DFT results

amorphous InGaZnO4, O atom (neighbours Ga at 1.84 Å (which has 4 O), Zn at 1.93 Å (4 O), Zn at 2.05 Å (4 O); 2.95 Å from the defect) at an O vacancy (charge 0; the missing O was bonded to 1 Ga and 3 Zn; nearest metals Zn at 1.7 Å, Zn at 1.8 Å, Ga at 1.8 Å, Zn at 2.6 Å and In at 3.4 Å), 1 eV broadening, energy scale calibrated to ZnO's measured peak | r2SCAN with a full core hole (remark: not checked against measurements; a learned potential made the glass) | cross section at the 1st of 4 maxima in the O K-edge NEXAFS spectrum 1.26 Mb | O K-edge absorption cross section at the 2nd of 4 peaks 0.85 Mb | σ_abs at the 3rd of 4 O K-edge peaks 0.77 Mb | photoabsorption cross-section σ at O K-edge peak 4 of 4 0.37 Mb